Calculated properties

1. Ga2Pd2ScLa [P-3m1]: HSE06 DOS within ~0.2 eV of EF 0.534 states/eV per atom
2. Mo3NbSe8 [P-6m2]: GFN1-xTB (tight binding) (remark: doubtful: it relaxed to a cell whose proportions differ from the given one's by over 8%) volume 19.4 A^3/atom
3. Pt2PdSb2 [R-3m], -2% uniaxial strain along [1-100]: HSE06 volume 19.7 A^3/atom
4. Al2Cs2N2S [C2/m]: TM (remark: doubtful) orientationally averaged effective hole mass (harmonic average) 1.004 mₑ
5. AlCl3 [R-3]: vdW-DF2 calculated minimum direct band gap 4.960 eV
6. D022 TaPd3 [I4/mmm], +2.4% uniaxial strain along [100]: PET-MAD-S 1.6 (machine-learned potential) frequency of the lowest Γ-point optical mode (negative values denote imaginary frequencies) 112.8 1/cm
7. ordered GaP0.8Sb0.2 [Imm2], -0.5% biaxial strain in the (100) plane: GFN1-xTB (tight binding) frequency of the lowest Γ-point optical mode (negative values denote imaginary frequencies) 41.03 1/cm
8. ordered MoIn0.5Ga0.5O4 [Imm2]: SevenNet-l3i5 (machine-learned potential) (remark: without LO-TO splitting) maximum zone-center phonon frequency (no LO-TO splitting) 752 1/cm
9. PtAu2Zn [P4/mmm]: HSE06 volume 16.0 A^3/atom
10. Y3NiAl5 [P-62m]: PBEsol frequency of the lowest Γ-point optical mode (negative values denote imaginary frequencies) 123.3 1/cm, phonon-limited in-plane resistivity ρab at room temperature 23.58 μΩ·cm, e-ph resistivity at room temperature (I ∥ c) 27.42 μΩ·cm, λ 0.193, mean free path le of conduction electrons at room temperature 10.54 nm
11. TiSnGe2Te2 [P4mm]: LDA DOS within ~0.2 eV of EF 0.436 states/eV per atom
12. ordered Si0.5Ge0.5 [P-6m2], at 1.5 GPa: M06-SX calculated band gap 0.81 eV; vs lab value: Si0.5Ge0.5 (alloy, amorphous): optical gap = 1.43 eV (film, hydrogenated a-Si,Ge:H, about 50 at.% Ge, magnetron sputtered, Tauc plot)
13. BaCaBiSbO6 [R3]: PBEsol (remark: without LO-TO splitting) maximum zone-center phonon frequency (no LO-TO splitting) 644 1/cm
14. SrH4O2BrCl [Cm]: r2SCAN formation energy per atom -1.58 eV per atom
15. AlLiRb2F6 [P-3m1]: PBEsol frequency of the lowest Γ-point optical mode (negative values denote imaginary frequencies) 33.06 1/cm, mean high-frequency relative permittivity 2.051, zero-frequency electronic refractive index (directional average) 1.432, linear birefringence (e-ray index minus o-ray index) -0.006
16. Ca2SrSSe2 [Immm], -3.6% biaxial strain in the (001) plane, other dimensions held: DD-RSH-CAM+SOC calculated minimum direct band gap 3.956 eV